First-principles data

At the HISS level, a C dangling bond (backed by three Si) near the interface of SiO2 on the polar faces of 4H-SiC (0.8 Å into the 4H-SiC from interface 2, the C face, (000-1), of 4H-SiC against SiO2, total charge -1, reaction: C-H + H in a bond of the channel → bare C + H2) (remark: one path at one site in one model; the bonds that change differ from those named; more than one step, with one saddle converged; only one step of a longer route, starting from an intermediate; the bond breaks after this top; the same calculation in HSE06 missed its lab check) shows an energy of the transition state relative to the neutral dangling bond alone, H2 in the gas and an electron at the conduction edge of 4H-SiC of 0.98 eV.